a shorted MIM capacitor with a wurtzite Al0.67Sc0.33N(0001) dielectric and Mo(110) electrodes (8 cation planes thick, ordered alloy with zigzag chains of the rarer cation, bcc Mo strained to fit the film, abrupt single-domain model, with Ru in place of the metal of the electrode's first plane at its top interface, polarized away from the top interface, at the interface that the polarization points away from) was studied in r2SCAN+rVV10 (remark: not checked against measurements; an electrode reconstructed), where its areal density of contacts from the film's Al to the electrode's Ru equals 14.5 per nm², its shortest length of contacts from the film's Al to the electrode's Ru equals 2.71 Å and its mean length of contacts from the film's Al to the electrode's Ru equals 2.93 Å.